In2Mo15Se19 (R-3c) by r²SCAN => resistivity times mean free path along worst axis 418 ×10⁻¹⁶ Ω m²
monoclinic N1 Pd1 Sr2 Zn1 (P21/m) by r²SCAN => resistivity times mean free path along worst axis 59.1 ×10⁻¹⁶ Ω m²
orthorhombic Pd2 Sc1 Si2 (Cmc21) by r²SCAN => resistivity times mean free path along worst axis 21.4 ×10⁻¹⁶ Ω m²
monoclinic Cu3 Ti1 Zn9 (C2/m) by r²SCAN => resistivity times mean free path along worst axis 21.0 ×10⁻¹⁶ Ω m²
orthorhombic Mo1 Sn3 V12 (Pmmm) by r²SCAN => resistivity times mean free path along worst axis 23.1 ×10⁻¹⁶ Ω m²
Y3Pt5Cu2 (P4/mbm) by r²SCAN => resistivity times mean free path along worst axis 30.1 ×10⁻¹⁶ Ω m²
tetragonal Pb1 Pt2 Yb2 (P4/mbm) by r²SCAN => resistivity times mean free path along worst axis 16.6 ×10⁻¹⁶ Ω m²
Y2NS (R3m) by r²SCAN => resistivity times mean free path along worst axis 59.2 ×10⁻¹⁶ Ω m², spin polarisation of current -10 %
orthorhombic As1 Mg2 Pd5 (Pbam) by r²SCAN => resistivity times mean free path along worst axis 24.8 ×10⁻¹⁶ Ω m²
orthorhombic Ni3 Ru1 V4 Zr4 (Amm2) by r²SCAN => resistivity times mean free path along worst axis 45.1 ×10⁻¹⁶ Ω m², spin polarisation of current -30 %
orthorhombic Ag6 Au1 Zn5 (Immm) by r²SCAN => resistivity times mean free path along worst axis 11.1 ×10⁻¹⁶ Ω m²
hexagonal N2 P1 Sn1 Ti4 (P-6m2) by r²SCAN => resistivity times mean free path along worst axis 35.8 ×10⁻¹⁶ Ω m²
monoclinic Co1 Pd6 Pt1 (C2/m) by r²SCAN => resistivity times mean free path along worst axis 11.4 ×10⁻¹⁶ Ω m², spin polarisation of current 22 %
Ni3AsSe (Pmc21) by r²SCAN => resistivity times mean free path along worst axis 30.4 ×10⁻¹⁶ Ω m²
hexagonal In12 Ir7 Sr2 (P-6) by r²SCAN => resistivity times mean free path along worst axis 29.2 ×10⁻¹⁶ Ω m²
tetragonal Al4 In1 Sr2 Zn3 (P-4m2) by r²SCAN => resistivity times mean free path along worst axis 21.3 ×10⁻¹⁶ Ω m²
tetragonal Au1 Ge1 Pd5 (P4/mmm) by r²SCAN => resistivity times mean free path along worst axis 15.4 ×10⁻¹⁶ Ω m²
tetragonal Ga1 Pd5 Y2 (I4mm) by r²SCAN => resistivity times mean free path along worst axis 30.6 ×10⁻¹⁶ Ω m²
orthorhombic Al1 Fe1 Mn1 (Pnma) by r²SCAN => resistivity times mean free path along worst axis 122 ×10⁻¹⁶ Ω m²
V2Ni9Al (P4/mmm) by r²SCAN => resistivity times mean free path along worst axis 46.2 ×10⁻¹⁶ Ω m²
rhombohedral As1 Ba2 Rh6 Sn1 (R-3) by r²SCAN => resistivity times mean free path along worst axis 35.6 ×10⁻¹⁶ Ω m²
orthorhombic B6 Gd2 Ru1 (Pbam) by r²SCAN => resistivity times mean free path along worst axis 125 ×10⁻¹⁶ Ω m², spin polarisation of current 49 %
orthorhombic Au5 Sc6 (Immm) by r²SCAN => resistivity times mean free path along worst axis 22.9 ×10⁻¹⁶ Ω m²
orthorhombic Ag2 Pd1 Y1 (Cmcm) by r²SCAN => resistivity times mean free path along worst axis 32.4 ×10⁻¹⁶ Ω m²
tetragonal Ru4 Sc5 Sn1 (P4/mmm) by r²SCAN => resistivity times mean free path along worst axis 33.9 ×10⁻¹⁶ Ω m²
orthorhombic Ag4 Ga1 (Fdd2) by r²SCAN => resistivity times mean free path along worst axis 15.7 ×10⁻¹⁶ Ω m²
CaZrPt2Ga2 (P-3m1) by r²SCAN => resistivity times mean free path along worst axis 15.1 ×10⁻¹⁶ Ω m²
trigonal ordered Zr0.75Ti0.25Zn2 (P3m1) by r²SCAN => resistivity times mean free path along worst axis 20.1 ×10⁻¹⁶ Ω m², spin polarisation of current -8 %
tetragonal Ca4 Ir1 (I41/amd) by r²SCAN => resistivity times mean free path along worst axis 34.7 ×10⁻¹⁶ Ω m²
HfNb3Cr8 (P3m1) by r²SCAN => resistivity times mean free path along worst axis 32.4 ×10⁻¹⁶ Ω m², spin polarisation of current -8 %
tetragonal Ag8 Zn1 (I4/mmm) by r²SCAN => resistivity times mean free path along worst axis 9.74 ×10⁻¹⁶ Ω m²
monoclinic Au3 Sb2 (C2/c) by r²SCAN => resistivity times mean free path along worst axis 23.5 ×10⁻¹⁶ Ω m²